PdNiCuIn (I-4m2) / r2SCAN / electrical resistivity at 300 K 4.2 uOhm cm